Calculated properties

When Sn4S5TeSe2 in Cm is calculated with PET-OMat-S (machine-learned potential), the E_f is -0.33 eV/atom.
We ran PBEsol on ordered Ge0.1Si0.9 in I-4m2 ([100] axis strained uniaxially by +0.8%) and found that its mean atomic volume is 20.4 Å3/atom.
Experiment gives Sn (I41/amd) a Poisson's ratio of 0.33 (293 K, annealed), a Vickers hardness of 7 kgf/mm² (microhardness) and a transverse speed of sound of 1594 m/s, or 1.594 km/s (293 K). Experiment gives Sn (white, I41/amd) a longitudinal speed of sound of 3.3 km/s (298 K). We ran PBEsol on Sn in P63/mmc and found that its c33 is 82.73 GPa, its c44 is 19.12 GPa, its Poisson's ratio (Hill) is 0.276, its estimated Vickers hardness (empirical correlation) is 3.359 GPa, its polycrystalline longitudinal sound velocity is 3.567 km s⁻¹ and its transverse wave speed cT in a polycrystalline solid is 1.983 km s⁻¹.
We ran PBEsol on pyrite PdSe2 and found that its minimum optical phonon frequency ω_min at the Γ point (imaginary modes negative) is 62.01 cm⁻¹.
As measured, unstrained TiO2 (anatase, I41/amd) has an electron mass of 1 m_e (single crystal). When TiO2 in Fm-3m (using the ZrO2 cell parameters) is calculated with r2SCAN, the conduction-band effective mass is 1.09 mₑ.
When an isolated sheet of Mo3Se5S (under an in-plane biaxial strain of -0.75%) is calculated with r2SCAN+rVV10, the computed energy gap is 1.67 eV.
When Al3P2As in P3m1 is calculated with GFN1-xTB (tight binding), the mean atomic volume is 21.5 Å3/atom.
We ran r2SCAN+rVV10 on ZnSnO2 in P4mm (4.5 GPa) and found that its hole conductivity effective mass (directional harmonic mean) is 0.559 mₑ.
We ran PBEsol on Ga2ScAlO6 in R3 (R3 order with 88% unlike pairs) and found that its density ρ is 5.166 g/cm^3, its mean distance to the closest neighbouring atom is 1.923 Å, its cell length a is 5.021 Å and its c is 27.16 Å.
We ran PBEsol on TaW2Mo3N6 in P3m1 (-0.75% biaxial strain in the (11-20) plane) and found that its cell length a is 2.945 Å, its c is 18.57 Å, its density ρ is 10.86 g/cm^3, its mean distance to the closest neighbouring atom is 1.961 Å, its shortest Mo nearest-neighbour distance is 1.942 Å and its maximum first-shell Mo–neighbour separation r_max is 2.050 Å.
When CrTiHf2N4 in P2/m (+1% (100) biaxial strain) is calculated with PBE, the cell length a is 5.239 Å, the unit cell dimension b is 3.167 Å, the c is 5.479 Å, the density ρ is 10.00 g/cm^3, the mean distance to the closest neighbouring atom is 2.182 Å and the shortest N nearest-neighbour distance is 2.163 Å.
We ran optB88-vdW on NbTaCN in Cm ([100] axis strained uniaxially by +2.4%) and found that its mean atomic volume is 11.4 Å3/atom.